compound  system  method  remark  result
NH2/NH-terminated amorphous Si3N4 (4.3 NH2/nm², 4.3 NH/nm²)  bis(ethylcyclopentadienyl)ruthenium adsorbed on a full inhibitor layer of benzoic acid (bound by PhCOOH + NH2* → C7H5O2* + NH3; 4.3 per nm²), less one molecule per cell,, 1.16 nm² cell  transition-state theory on rev-vdW-DF2//r2SCAN+rVV10  not checked against measurements; one patch of a glass that a learned potential made; the slab has a lower form; with estimated vibrations  Arrhenius activation energy of molecular desorption at 250 °C 0.60 eV; log10 k_des (k_des in s⁻¹) for desorption of the intact molecule at 150 °C 11.1; log10 k_des (k_des in s⁻¹) for desorption of the intact molecule at 250 °C 12.5
methylated a-SiO2 slab modeling SiOCH, bearing 2.8 Si-CH3 groups and 1.4 OH groups per nm²  pyrrole adsorbed, 1.45 nm² cell  transition-state theory on rev-vdW-DF2//r2SCAN+rVV10  not checked against measurements; one patch of a glass that a learned potential made; the slab may have a lower form  Arrhenius activation energy of molecular desorption at 250 °C 0.52 eV; log10 k_des (k_des in s⁻¹) for desorption of the intact molecule at 150 °C 9.9; log10 k_des (k_des in s⁻¹) for desorption of the intact molecule at 250 °C 11.1; log10 k_des (k_des in s⁻¹) for desorption of the intact molecule at 350 °C 11.9; log10 k_des (k_des in s⁻¹) for desorption of the intact molecule at 450 °C 12.5
amorphous Al2O3 with 7.2×10¹⁴ OH/cm²  1,3-dimethylimidazol-2-ylidene adsorbed, 1.11 nm² cell  transition-state theory on rev-vdW-DF2//r2SCAN+rVV10  not checked against measurements; one patch of a glass that a learned potential made; the slab has a lower form  Arrhenius activation energy of molecular desorption at 250 °C 1.64 eV; log10 k_des (k_des in s⁻¹) for desorption of the intact molecule at 150 °C -1.6; log10 k_des (k_des in s⁻¹) for desorption of the intact molecule at 250 °C 2.2; log10 k_des (k_des in s⁻¹) for desorption of the intact molecule at 350 °C 4.7; log10 k_des (k_des in s⁻¹) for desorption of the intact molecule at 450 °C 6.5
amorphous HfO2 with 6.7 OH per nm²  (cyclopentadienyl)tris(dimethylamido)hafnium adsorbed on a full inhibitor layer of 1,3-dimethylimidazol-2-ylidene (bound by IMe + H* → C5H9N2*; 0.8 per nm²), 1.19 nm² cell  transition-state theory on optB88-vdW//r2SCAN+rVV10  not checked against measurements; it binds more strongly between the inhibitors; one patch of a glass that a learned potential made; with estimated vibrations  Arrhenius activation energy of molecular desorption at 250 °C 1.32 eV; log10 k_des (k_des in s⁻¹) for desorption of the intact molecule at 150 °C 8.5; log10 k_des (k_des in s⁻¹) for desorption of the intact molecule at 250 °C 11.4
bare W(110)  MoOCl4 adsorbed on a full inhibitor layer of butylphosphonic acid (bound by BuPO3H2 → PC4H10O3* + ½ H2; 5.4 per nm²), less one molecule per cell,, 1.48 nm² cell  transition-state theory on rev-vdW-DF2//r2SCAN+rVV10  not checked against measurements; each molecule is taken to wait as the bound ion; the adsorbed precursor is ionized, so this holds only at about one per cell; the reference layer relaxed to a lower form; with estimated vibrations  Arrhenius activation energy of molecular desorption at 400 °C 2.23 eV; log10 k_des (k_des in s⁻¹) for desorption of the intact molecule at 250 °C -5.0; log10 k_des (k_des in s⁻¹) for desorption of the intact molecule at 400 °C -0.1; log10 k_des (k_des in s⁻¹) for desorption of the intact molecule at 550 °C 2.9
clean Mo(110) surface  bis(tert-butylimido)bis(dimethylamido)molybdenum adsorbed on a full inhibitor layer of trimethoxy(propyl)silane (bound by Si(nPr)(OMe)3 → SiC5H13O2* + CH2O* + ½ H2; 2.0 per nm²), less one molecule per cell,, 1.54 nm² cell  transition-state theory on r2SCAN+rVV10  not checked against measurements; it binds more strongly between the inhibitors; rates may be too high at low temperature; with estimated vibrations  Arrhenius activation energy of molecular desorption at 250 °C 1.12 eV; lg(A/s⁻¹) for desorption of the undissociated molecule, T = 250 °C 19.7; log10 k_des (k_des in s⁻¹) for desorption of the intact molecule at 150 °C 6.4; log10 k_des (k_des in s⁻¹) for desorption of the intact molecule at 250 °C 8.9; log10 k_des (k_des in s⁻¹) for desorption of the intact molecule at 350 °C 10.7
amorphous TiO2 with 4.1 OH per nm²  MoO2Cl2 adsorbed on a full inhibitor layer of trimethoxy(propyl)silane (bound by Si(nPr)(OMe)3 + H* → SiC5H13O2* + CH4O; 2.0 per nm²), 1.46 nm² cell  transition-state theory on HSE06-D3(BJ)//r2SCAN+rVV10  not checked against measurements; one patch of a glass that a learned potential made; with estimated vibrations  Arrhenius activation energy of molecular desorption at 400 °C 1.58 eV; log10 k_des (k_des in s⁻¹) for desorption of the intact molecule at 250 °C 2.6; log10 k_des (k_des in s⁻¹) for desorption of the intact molecule at 400 °C 6.0; log10 k_des (k_des in s⁻¹) for desorption of the intact molecule at 550 °C 8.2
clean Ru(0001) surface  MoO2Cl2 adsorbed on a full inhibitor layer of aniline (bound by aniline → C6H6N* + ½ H2; 1.9 per nm²), less one molecule per cell,, 1.57 nm² cell  transition-state theory on rev-vdW-DF2//r2SCAN+rVV10  not checked against measurements; with estimated vibrations  Arrhenius activation energy of molecular desorption at 400 °C 2.49 eV; log10 k_des (k_des in s⁻¹) for desorption of the intact molecule at 250 °C -6.6; log10 k_des (k_des in s⁻¹) for desorption of the intact molecule at 400 °C -1.2; log10 k_des (k_des in s⁻¹) for desorption of the intact molecule at 550 °C 2.2
OH-covered wurtzite CoO(0001) (5.7 bridging OH/nm²) as a model for the native oxide on Co  butylphosphonic acid adsorbed, 1.40 nm² cell  transition-state theory on r2SCAN+rVV10  not checked against measurements  Arrhenius activation energy of molecular desorption at 250 °C 2.23 eV; lg(A/s⁻¹) for desorption of the undissociated molecule, T = 250 °C 20.9; log10 k_des (k_des in s⁻¹) for desorption of the intact molecule at 150 °C -5.6; log10 k_des (k_des in s⁻¹) for desorption of the intact molecule at 250 °C -0.5; log10 k_des (k_des in s⁻¹) for desorption of the intact molecule at 350 °C 2.9; log10 k_des (k_des in s⁻¹) for desorption of the intact molecule at 450 °C 5.4
AlN(0001), with NH2 on three in four of the top Al atoms and NH3 on the rest  ethanol adsorbed, 1.00 nm² cell  transition-state theory on ωB97M-V//r2SCAN+rVV10  not checked against measurements; the polar slab has an unscreened field  Arrhenius activation energy of molecular desorption at 250 °C 0.35 eV; log10 k_des (k_des in s⁻¹) for desorption of the intact molecule at 150 °C 12.0; log10 k_des (k_des in s⁻¹) for desorption of the intact molecule at 250 °C 12.8
clean Co(0001) surface  acetic acid adsorbed, 0.84 nm² cell  transition-state theory on optB88-vdW//r2SCAN+rVV10  not checked against measurements  Arrhenius activation energy of molecular desorption at 250 °C 0.69 eV; log10 k_des (k_des in s⁻¹) for desorption of the intact molecule at 150 °C 8.2; log10 k_des (k_des in s⁻¹) for desorption of the intact molecule at 250 °C 9.8; log10 k_des (k_des in s⁻¹) for desorption of the intact molecule at 350 °C 10.9; log10 k_des (k_des in s⁻¹) for desorption of the intact molecule at 450 °C 11.6
bare TiN(100)  MoO2Cl2 adsorbed on a full inhibitor layer of pyridine (bound by pyridine → C5H4N* + ½ H2; 4.5 per nm²), less one molecule per cell,, 1.78 nm² cell  transition-state theory on r2SCAN+rVV10  not checked against measurements; the adsorbed precursor is ionized, so this holds only at about one per cell; with estimated vibrations  Arrhenius activation energy of molecular desorption at 400 °C 1.14 eV; lg(A/s⁻¹) for desorption of the undissociated molecule, T = 400 °C 16.4; log10 k_des (k_des in s⁻¹) for desorption of the intact molecule at 250 °C 5.4; log10 k_des (k_des in s⁻¹) for desorption of the intact molecule at 400 °C 7.9; log10 k_des (k_des in s⁻¹) for desorption of the intact molecule at 550 °C 9.4
hydroxylated m-ZrO2(-111) with 4.5 bridging OH/nm²  MoO2Cl2 adsorbed on a full inhibitor layer of aniline (bound by aniline + OH* → C6H6N* + H2O; 2.3 per nm²), less one molecule per cell,, 1.33 nm² cell  transition-state theory on optB88-vdW//r2SCAN+rVV10  not checked against measurements; with estimated vibrations  Arrhenius activation energy of molecular desorption at 400 °C 1.98 eV; log10 k_des (k_des in s⁻¹) for desorption of the intact molecule at 250 °C -0.4; log10 k_des (k_des in s⁻¹) for desorption of the intact molecule at 400 °C 3.9; log10 k_des (k_des in s⁻¹) for desorption of the intact molecule at 550 °C 6.6